Crystal & Symmetry & Case & Functional & Electron affinity χ [eV] \\
\hline
In$_4$GaAsSb$_4$ (100) surface & Imm2 & thickness t = 9.0 Å & BEEF-vdW & 4.23 \\